DFT results

According to DFT-r2SCAN, a N–vacancy defect pair (N_O–V_O) in hafnia (#29) (in its lowest form at each charge) (remark: not checked against measurements) has a lowest principal value of the defect elastic dipole, q = +1, Fermi energy at the valence-band maximum (expansion positive) of -4.9 eV, a second-largest principal value of the elastic dipole tensor Pij at q = +1 with the Fermi level at the valence band edge (positive sign for expansion) of 3.2 eV and a most positive principal value of the elastic dipole tensor for charge state +1, Fermi level pinned at the VBM (positive for an expansive defect) of 7.2 eV.